NbSbO5 in Imma, #74 was studied in HSE06 hybrid DFT, where its magnetization M equals 0.00 μ_B/atom.
Within r2SCAN+rVV10, RuAsSe in P2_1, #4 is found to have a magnetization M of 0.00 μ_B/atom.
Within r2SCAN+rVV10, NaAlSn5 in Cmc2_1, #36 is found to have a magnetization M of 0.00 μ_B/atom.
MgCdP4 in Pc, #7 was studied in r2SCAN+rVV10, where its magnetization M equals 0.00 μ_B/atom.
Within r2SCAN+rVV10, In2SiCl6 in Fm-3m is found to have a magnetization M of 0.00 μ_B/atom.
HoYRu2B4 in Pmn21 was studied in r2SCAN meta-GGA (remark: 4f moments left out), where its magnetization M equals 0.00 μ_B/atom.
Ag4Sn in P2_1/m, #11 was studied in r2SCAN+rVV10, where its magnetization M equals 0.00 μ_B/atom.
Within r2SCAN meta-GGA, HfNb6Mo5 in P3m1, #156 is found to have a magnetization M of 0.00 μ_B/atom.
TiRe4N3 in P-6m2, #187 was studied in revTPSS, where its magnetization M equals 0.00 μ_B/atom.
Within r2SCAN meta-GGA, TiTaO4 in Cmm2, #35 (remark: the magnetic order is undecided) is found to have a magnetization M of 0.10 μ_B/atom.
Within r2SCAN meta-GGA, Sn7SiO4 in P-4, #81 is found to have a magnetization M of 0.00 μ_B/atom.
Within r2SCAN meta-GGA, Ag2F in R-3m is found to have a magnetization M of 0.00 μ_B/atom.
Ba2BiCdO6 in R-3, #148 was studied in r2SCAN meta-GGA, where its magnetization M equals 0.00 μ_B/atom.
Within DFT (PBEsol), Co3IrGa4 in Im-3m (remark: the magnetic order is undecided) is found to have a magnetization M of 0.06 μ_B/atom.
Mg3HgAs16 in C2, #5 was studied in r2SCAN meta-GGA, where its magnetization M equals 0.00 μ_B/atom.
La3Ga5O12 in C2, #5 was studied in HSE06 hybrid DFT, where its magnetization M equals 0.00 μ_B/atom.